Simulation summary

With GGA-PBEsol, we obtain for NiFe [Pmmn] a mean density of states in a window of roughly ±0.4 eV centred on EF of 1.032 states/eV per atom, a spin polarisation near the Fermi level of -35.58 % and a maximum atom-resolved spin moment of 2.516 μB. Measurements on Fe0.5Ni0.5 (alloy, Fm-3m) find an ordered moment of 2.6 μB (for Fe, neutron diffraction and magnetometry).

Calculations on CsSrBr₃ [Pnma] (+3% equibiaxial strain in (001), other strain components zero) with GGA-PBE (remark: doubtful) yield a directionally averaged hole effective mass (harmonic mean) of 3.972 m₀.

Calculations on Sc₃TiAl₂O₉ [P4/mmm] with GGA-PBEsol yield an average volume per atom of 10.1 Å³/atom.

Calculations on BaSrZr₂O₆ [P4/mmm] with GGA-PBEsol yield an average volume per atom of 14.3 Å³/atom.